Compound & Space group & Theory & Volume [Å³ per atom] \\
\hline
ZrTaSiGe & Pmm2 & r2SCAN & 17.4 \\
Al$_2$Ga$_2$CdMgO$_8$ & Imm2, no. 44 & PBEsol & 10.5 \\